We ran DFT-r2SCAN on cadmium metasilicate (CdSiO₃) [P2₁/c] and found that its VB1–VB2 splitting is 0.00 eV.
When zinc aluminum telluride (ZnAl₂Te₄) [Fd3̄m] is calculated with r2SCAN+rVV10, the computed smallest direct gap is 1.07 eV and the bandgap calculated with spin–orbit coupling (SOC) is 0.64 eV.
We ran r2SCAN+rVV10 on ScZrSb₂ [I4₁/amd] and found that its volume per atom is 25 Å3/atom.
We ran DFT-HSE06 on Rb2Na2BaF7 [C2/m] and found that its computed smallest direct gap is 1.39 eV.
When C₁₄H₁₁FN₂OS [P1̄] is calculated with r2SCAN+rVV10 shifted to the HSE06 gap, the principal refractive index at 589 nm (44° from a) is 1.61, the refractive index (589 nm, 31° from c) is 1.95 and the principal refractive index at 589 nm (46° from a) is 2.05.
We ran r2SCAN+U on CaVF₆ [P1̄] and found that its V–F nearest-neighbor distance is 1.84 Å and its Ca–F nearest-neighbor distance is 2.24 Å.
When Co₄Ni₂Pd₃ [C2/m] is calculated with DFT-r2SCAN, the heat of formation is 0.0 eV per atom.
We ran DFT-r2SCAN on MgPt₂ [Pnma] and found that its interband contribution to ε2 at 3 eV is 12 and its interband contribution to ε2 at 5 eV is 5.4.
When ordered Cr₂Ga₀.₅Al₀.₅ [P4/mmm] is calculated with DFT-r2SCAN, the smallest chromium–chromium separation d_min is 2.52 Å, the Cr–Al nearest-neighbor distance is 2.63 Å and the Cr–Ga nearest-neighbor distance is 2.63 Å.
When Y2GeTaN5 [Cmc21] is calculated with r2SCAN shifted to the HSE06 gap, the computed E_onset − Eg is 0.57 eV, the threshold energy for direct absorption of 10 per micrometer is 2.73 eV, the coefficient of direct absorption for 589 nm light is 4.7 per μm and the ideal solar conversion efficiency of a 0.5 micron thick PV cell without phonon-assisted absorption is 19.1 %.
We ran DFT-r2SCAN on MnTi₄N₅ [I4/mmm] and found that its largest on-site spin moment (sphere-integrated) is 3.42 μB.
When Cu₅AsBr₁₂ [C2/m] is calculated with r2SCAN+U+rVV10, the total magnetic moment per atom is 0.0 μ_B/atom.